ordered Ba0.25Sr0.75O2 (Immm, orthorhombic) by RPA@r2SCAN (remark: doubtful: the cell and its end members may not have kept one structure) -> ΔE_mix vs. I4/mmm BaO2 and I4/mmm SrO2 20.53 meV atom⁻¹